We ran r2SCAN+U on K3Cr4F12 in P1 and found that its crystallographic density Dx is 3.38 g/cc and its energy relative to the most stable decomposition products is 33 meV atom⁻¹.
We ran r²SCAN on VZn in P4/nmm and found that its crystallographic density Dx is 6.99 g/cc, its cohesive energy of the solid is 3.03 eV/atom and its DOS at EF is 0.76 per eV per atom.
We ran r2SCAN+rVV10 on Na3AgS2 in Ibam and found that its crystallographic density Dx is 2.94 g/cc, its energy relative to the most stable decomposition products is -13 meV atom⁻¹ and its cohesive energy of the solid is 3.13 eV/atom.
We ran r²SCAN on Sr2BN2F in P4/nmm and found that its crystallographic density Dx is 4.05 g/cc, its energy relative to the most stable decomposition products is 91 meV atom⁻¹ and its cohesive energy of the solid is 5.33 eV/atom. In experiments on Sr2BN2F (orthorhombic), the density is 3.933 g/cm³ (X-ray density).
We ran PBE on Ti3Ni3Si2B in P-62m and found that its crystallographic density Dx is 5.78 g/cc, its cohesive energy of the solid is 5.75 eV/atom and its DOS at EF is 0.47 per eV per atom.
When AlGeSe in P63mc is calculated with r2SCAN+rVV10, the crystallographic density Dx is 4.09 g/cc, the energy relative to the most stable decomposition products is 13 meV atom⁻¹ and the cohesive energy of the solid is 4.08 eV/atom.
We ran r2SCAN+rVV10 on Be2HCl3 in P-31m and found that its crystallographic density Dx is 1.89 g/cc, its energy relative to the most stable decomposition products is 21 meV atom⁻¹ and its cohesive energy of the solid is 3.62 eV/atom.
We ran r2SCAN+U on Th3UO8 in R-3m and found that its crystallographic density Dx is 10.19 g/cc and its energy relative to the most stable decomposition products is 7 meV atom⁻¹.
When AgBaTeF in P4/nmm is calculated with r2SCAN+rVV10, the crystallographic density Dx is 6.65 g/cc, the energy relative to the most stable decomposition products is -57 meV atom⁻¹ and the cohesive energy of the solid is 4.41 eV/atom.
We ran r²SCAN on FeGa in P4/mmm and found that its crystallographic density Dx is 7.99 g/cc, its cohesive energy of the solid is 3.78 eV/atom and its DOS at EF is 0.372 per eV per atom.
We ran r²SCAN on KAgReCl6 in P42/mmc and found that its crystallographic density Dx is 3.54 g/cc, its energy relative to the most stable decomposition products is 48 meV atom⁻¹ and its cohesive energy of the solid is 3.25 eV/atom.
We ran r2SCAN+rVV10 on Re3NCl6 in P-1 and found that its crystallographic density Dx is 5.48 g/cc, its energy relative to the most stable decomposition products is 129 meV atom⁻¹ and its cohesive energy of the solid is 4.29 eV/atom.
When ThUN2 in I41/amd is calculated with r²SCAN, the crystallographic density Dx is 12.77 g/cc, the energy relative to the most stable decomposition products is 42 meV atom⁻¹, the cohesive energy of the solid is 6.83 eV/atom and the DOS at EF is 0.56 per eV per atom.
When RaCeO3 in Imma is calculated with r²SCAN, the crystallographic density Dx is 7.75 g/cc, the energy relative to the most stable decomposition products is -33 meV atom⁻¹ and the cohesive energy of the solid is 6.16 eV/atom.
When alpha-sodium tetrahydroaluminate is calculated with PBE, the crystallographic density Dx is 1.28 g/cc, the energy relative to the most stable decomposition products is -18 meV atom⁻¹ and the cohesive energy of the solid is 2.40 eV/atom. Experimentally, it has a density of 1.24 g/cm³ (298 K).
We ran r2SCAN+rVV10 on Ni2In-type dirubidium sulfide and found that its crystallographic density Dx is 3.55 g/cc, its energy relative to the most stable decomposition products is 30 meV atom⁻¹ and its cohesive energy of the solid is 2.78 eV/atom. Measurements on Rb2S (Fm-3m) find a density of 2.912 g/cm³ (given as specific gravity). Measurements on Rb2S (antifluorite, Fm-3m) find a cohesive energy of 189 kcal/mol.
We ran PBE on L12 Fe3Pt in Pm-3m and found that its crystallographic density Dx is 11.54 g/cc, its energy relative to the most stable decomposition products is 48 meV atom⁻¹, its cohesive energy of the solid is 5.14 eV/atom and its DOS at EF is 1.11 per eV per atom.
We ran PBE on CsLiS in P4/nmm and found that its crystallographic density Dx is 3.52 g/cc, its energy relative to the most stable decomposition products is -8 meV atom⁻¹ and its cohesive energy of the solid is 2.98 eV/atom.
We ran r2SCAN+rVV10 on AuPClF3 in P21/m and found that its crystallographic density Dx is 4.94 g/cc, its energy relative to the most stable decomposition products is -8 meV atom⁻¹ and its cohesive energy of the solid is 3.79 eV/atom.
When CsVF3 in P63/mmc is calculated with PBE, the crystallographic density Dx is 4.21 g/cc, the energy relative to the most stable decomposition products is 84 meV atom⁻¹ and the cohesive energy of the solid is 4.54 eV/atom.
When MgRh7H2 in Fm-3m is calculated with r²SCAN, the crystallographic density Dx is 10.67 g/cc, the cohesive energy of the solid is 4.58 eV/atom and the DOS at EF is 0.725 per eV per atom.
When CuMn2F6 in P21/c is calculated with r2SCAN+U, the crystallographic density Dx is 4.22 g/cc and the energy relative to the most stable decomposition products is 2 meV atom⁻¹.
We ran r²SCAN on HfTaW4 in F-43m and found that its crystallographic density Dx is 17.12 g/cc, its cohesive energy of the solid is 7.77 eV/atom and its DOS at EF is 0.41 per eV per atom.
We ran r²SCAN on Li3RhO3 in Cm and found that its crystallographic density Dx is 4.62 g/cc, its energy relative to the most stable decomposition products is 23 meV atom⁻¹ and its cohesive energy of the solid is 4.31 eV/atom.